Calculated properties

GaAl3N3As (space group P3m1, trigonal), (11-20) surface plane, thickness t = 6.5 Å by r²SCAN -> ionization potential 4.8 eV
Ba3Se2Po (space group P-3m1), (10-10) surface, 16.4 Å film by PBEsol -> ionization potential 3.9 eV